Computed values

With GGA-PBEsol, we obtain for CrTiHfN3 [#44] (+2% biaxial (001) strain at constant perpendicular cell length) a nearest-neighbor distance averaged over all atoms of 2.116 Å, a d_min(Hf–first shell) of 2.175 Å and a largest Hf–ligand distance in the first coordination shell of 2.220 Å. With r²SCAN, we obtain for PtZnSeTe [P4/mmm] (+2.4% uniaxial strain along [110], other dimensions held) a nearest-neighbor distance averaged over all atoms of 2.723 Å, a d_min(Zn–first shell) of 2.723 Å and a largest Zn–ligand distance in the first coordination shell of 2.799 Å. Calculations on Ga4Al4NP7 [Cm] (+1.2% shear strain between [001] and [010]) with GGA-PBE yield a nearest-neighbor distance averaged over all atoms of 2.264 Å, a d_min(P–first shell) of 2.339 Å and a largest P–ligand distance in the first coordination shell of 2.482 Å. Calculations on ordered Co2Ge0.5Si0.5 [#187] (same cell size and shape as Pd4GeSi) with GGA-PBE yield a nearest-neighbor distance averaged over all atoms of 2.437 Å and a mean first-shell distance ⟨R⟩ for the Co site of 2.777 Å. Calculations on a 2D slab of NbWS2Se2 (uniaxially strained by +1% along a shortest lattice vector, transverse dimensions unchanged) with GGA-PBEsol yield a nearest-neighbor distance averaged over all atoms of 2.454 Å, a distance between the outermost atomic planes of 3.235 Å, a d_min(W–first shell) of 2.394 Å and a largest W–ligand distance in the first coordination shell of 2.547 Å. Calculations on NiCoSi4 [R-3m] (on the lattice of RuCoSi4) with GGA-PBE yield a nearest-neighbor distance averaged over all atoms of 2.378 Å and a mean distance between the nickel site and the 8 closest atoms of 2.431 Å. Calculations on AuIn4 [#139] (same cell size and shape as CuIn4) with GGA-PBE yield a nearest-neighbor distance averaged over all atoms of 3.108 Å and a mean distance between the gold site and the 8 closest atoms of 2.979 Å. Calculations on ordered Ge0.25Si0.75 [#160] (+2.4% biaxial (0001) strain at constant perpendicular cell length) with GGA-PBEsol yield a nearest-neighbor distance averaged over all atoms of 2.396 Å, a d_min(Si–first shell) of 2.368 Å and a largest Si–ligand distance in the first coordination shell of 2.435 Å. Calculations on a sheet of GeS (+0.5% biaxial strain in its plane) with GGA-PBEsol yield a nearest-neighbor distance averaged over all atoms of 2.376 Å, a distance between the outermost atomic planes of 2.421 Å, a d_min(S–first shell) of 2.376 Å and a largest S–ligand distance in the first coordination shell of 2.510 Å. Calculations on a 2D slab of Ge2P2Te (biaxial in-plane strain ε = +2.4%) with GGA-PBEsol yield a nearest-neighbor distance averaged over all atoms of 2.445 Å, a distance between the outermost atomic planes of 7.593 Å, a d_min(Te–first shell) of 2.765 Å and a largest Te–ligand distance in the first coordination shell of 2.765 Å. With GGA-PBEsol, we obtain for CuInS2 (copper indium sulfide) [#122] (same cell size and shape as CuGaS2) a nearest-neighbor distance averaged over all atoms of 2.232 Å and a mean distance between the indium site and the 4 closest atoms of 2.397 Å. With r²SCAN, we obtain for In5Al3N8 [P3m1] (on the lattice of Ga5Al3N8) a nearest-neighbor distance averaged over all atoms of 1.873 Å and a mean distance between the indium site and the 4 closest atoms of 1.991 Å. Calculations on CsCl-type AlIr (same cell size and shape as AlCu) with GGA-PBE yield a nearest-neighbor distance averaged over all atoms of 2.594 Å and a mean distance between the iridium site and the 8 closest atoms of 2.594 Å. With GGA-PBEsol, we obtain for HgZnSe2 [P3m1] (+1.5% shear strain between [11-20] and [1-100]) a nearest-neighbor distance averaged over all atoms of 2.501 Å, a d_min(Se–first shell) of 2.442 Å and a largest Se–ligand distance in the first coordination shell of 2.628 Å. Calculations on Ti8C5 [#166] (+1.5% biaxial (0001) strain at constant perpendicular cell length) with GGA-PBEsol yield a nearest-neighbor distance averaged over all atoms of 2.112 Å, a d_min(Ti–first shell) of 2.100 Å and a largest Ti–ligand distance in the first coordination shell of 2.171 Å. With r²SCAN, we obtain for ZnS (zinc sulfide) [#186] (+1.6% biaxial (0001) strain at constant perpendicular cell length) a nearest-neighbor distance averaged over all atoms of 2.349 Å, a d_min(Zn–first shell) of 2.348 Å and a largest Zn–ligand distance in the first coordination shell of 2.362 Å. Calculations on MgCd3Zn2O6 [#156] ([11-20]–[1-100] shear strain: +3.38%) with GGA-PBE yield a nearest-neighbor distance averaged over all atoms of 2.059 Å, a d_min(Cd–first shell) of 2.181 Å and a largest Cd–ligand distance in the first coordination shell of 2.240 Å. With GGA-PBEsol, we obtain for PdPtNi6 [#123] ([001]–[110] shear strain: +3.38%) a nearest-neighbor distance averaged over all atoms of 2.510 Å, a d_min(Ni–first shell) of 2.510 Å and a largest Ni–ligand distance in the first coordination shell of 2.576 Å. Calculations on ScBi2AlO6 [#146] (same cell size and shape as ScBi2FeO6) with GGA-PBE yield a nearest-neighbor distance averaged over all atoms of 2.048 Å and a mean distance between the aluminum site and the 6 closest atoms of 1.991 Å. Calculations on Pt4GeSi3 [Cmc21] (+1% biaxial strain in the (001) plane, other dimensions held) with r²SCAN yield a nearest-neighbor distance averaged over all atoms of 2.431 Å, a d_min(Pt–first shell) of 2.412 Å and a largest Pt–ligand distance in the first coordination shell of 3.078 Å. Calculations on HfNbC2 [#166] (same cell size and shape as TaNbC2) with r²SCAN yield a nearest-neighbor distance averaged over all atoms of 2.231 Å and a mean distance between the hafnium site and the 6 closest atoms of 2.257 Å. Calculations on Ni3Sn4 [#12] (+1% axial strain along [010] at fixed cross-section) with GGA-PBE yield a nearest-neighbor distance averaged over all atoms of 2.619 Å, a d_min(Ni–first shell) of 2.560 Å and a largest Ni–ligand distance in the first coordination shell of 2.784 Å. With GGA-PBEsol, we obtain for ordered SrHf0.5Ti0.5O3 [#25] ([010]–[100] shear strain: +3%) a nearest-neighbor distance averaged over all atoms of 2.087 Å, a d_min(O–first shell) of 1.839 Å and a largest O–ligand distance in the first coordination shell of 2.065 Å. With GGA-PBE, we obtain for HfAlC2 [R-3m] (+2% biaxial strain in the (0001) plane, other dimensions held) a nearest-neighbor distance averaged over all atoms of 2.268 Å, a d_min(Al–first shell) of 2.257 Å and a largest Al–ligand distance in the first coordination shell of 2.257 Å.